First-principles data

According to r2SCAN+rVV10//rev-vdW-DF2, the reaction Rh(Me-amd)(CO)2* → Rh(Me-amd)(CO)* + CO* on Rh(111) precovered with 15.9 Zn per nm² (1.57 nm² cell, Me-amd: N,N'-dimethylacetamidinate) (remark: the same calculation in rev-vdW-DF2 missed its lab check on clean surfaces' barriers; the barrier may be too high, as the path starts above the reactants' lowest state; the slab's lower magnetic state isn't used) has an activation energy (Ea) relative to the adsorbed reactant state of 0.87 eV, a transition-state energy relative to the gas-phase reactant of -0.86 eV and a transition-state destabilisation relative to the clean surface, both energies referenced to the gas (positive = less stable) of 3.10 eV.
According to RPBE//rev-vdW-DF2, the reaction Ir(CH2CHCH2)(CO)3* → Ir(CH2CHCH)(CO)3* + H* on Ir(211) precovered with 5.5 H per nm² (1.82 nm² cell) (remark: an adsorbed state may be short-lived; it may split as it lands) has an activation energy (Ea) relative to the adsorbed reactant state of 0.75 eV.